| Crystal | Space group | Method | Electron effective mass [mₑ] |
|---|---|---|---|
| tetragonal CrTiNbO6 | #102 | r2SCAN+U | 1.50 |